DFT results

## IrCl(CO)3 adsorbed on B-precovered Ir(111) with 21.3 B atoms per nm², periodic surface cell of 1.03 square nanometres
RPBE//rev-vdW-DF2 results
remark: the same calculation in rev-vdW-DF2 missed its lab check on clean surfaces; the surface itself rearranges; an adsorbed state may be short-lived; it may split as it lands; the search may have missed a lower arrangement of the layer
shift in adsorption energy vs. the clean surface (positive if weaker): 0.88 eV

## I adatom on Ru(0001) with 1.9 MeCp per nm² preadsorbed, periodic surface cell of 1.59 square nanometres
RPBE//rev-vdW-DF2 results
remark: the same calculation in rev-vdW-DF2 missed its lab check on clean surfaces; the clean surface's cell may differ in width
shift in adsorption energy vs. the clean surface (positive if weaker): 0.11 eV

## Mo((CH3)3CN)2Cl2 adsorbed on Mo(110) precovered with 2.3 (CH3)3CN per nm², periodic surface cell of 1.75 square nanometres
RPBE//rev-vdW-DF2 results
remark: the same calculation in rev-vdW-DF2 missed its lab check on clean surfaces; it may split as it lands; an adsorbed state may be short-lived
shift in adsorption energy vs. the clean surface (positive if weaker): 3.98 eV

## RhH(PF3)4* on CO-precovered Rh(111), 5.7 CO nm⁻², periodic surface cell of 1.57 square nanometres
r2SCAN+rVV10//rev-vdW-DF2 results
remark: the same calculation in rev-vdW-DF2 missed its lab check on clean surfaces; the slab's lower magnetic state isn't used; it binds differently on the clean surface
shift in adsorption energy vs. the clean surface (positive if weaker): -0.04 eV